Simulation summary

amorphous InGaZnO4 of low density (5.24 g/cm³), O atom (neighbours In at 2.13 Å (which has 5 O), In at 2.16 Å (5 O), In at 2.17 Å (4 O), In at 2.23 Å (6 O); 3.47 Å from the defect) at an O vacancy (charge +1; the missing O was bonded to 1 In and 2 Zn; nearest metals Zn at 2.0 Å, In at 2.2 Å, Zn at 2.9 Å, Ga at 3.1 Å and Ga at 3.3 Å) by r²SCAN (remark: not checked against measurements; a learned potential made the glass; it may ionize in a larger cell; this form is never the stable one in HSE06) => ¹⁷O isotropic hyperfine coupling constant -91.0 MHz, ¹⁷O hyperfine tensor eigenvalue closest to zero -86.0 MHz, intermediate-magnitude principal value of the ¹⁷O hyperfine tensor -87.0 MHz, principal ¹⁷O HFCC (largest in magnitude) -100 MHz